With SevenNet-l3i5 (machine-learned potential), we obtain for Cu2GeS2Te (Imm2, #44) (uniaxially strained by -1% along [010]) a lowest optical phonon at the zone centre (negative if imaginary) of 63.65 cm⁻¹.

Calculations on BiInSb2S6 (R3m, #160) with rVV10 yield a formation energy of -0.5 eV per atom.

With PBEsol, we obtain for ZrTiAg2Si4 (P4mm, #99) a density of states within about 0.2 eV of the Fermi level of 0.401 states/eV per atom, a shear modulus (Hill average) of 74.91 GPa, a Young's modulus (Hill average) of 189.4 GPa, an elastic constant C11 of 220.0 GPa, an elastic constant C12 of 127.4 GPa and an elastic constant C13 of 84.21 GPa.

With r2SCAN, we obtain for KNa3Pt2H4 (P-4m2, #115) (remark: without LO-TO splitting) a highest zone-center phonon frequency of 2039 cm⁻¹.

Calculations on KInS2 (I-4m2) with PBEsol (remark: without LO-TO splitting) yield a highest zone-center phonon frequency of 297 cm⁻¹.

Calculations on Ga3AlN3P (R3m) with optB88-vdW (remark: doubtful: the gap is so narrow that the bands may be inverted) yield a mean electron effective mass of 0.19 electron masses.

With BEEF-vdW, we obtain for SrCaS6 (P-4, #81) a volume of 22 Å³ per atom.

With HISS, we obtain for Ni9CdIn2 (P-3m1, #164) (remark: doubtful: the cell isn't fully relaxed) a volume of 14 Å³ per atom.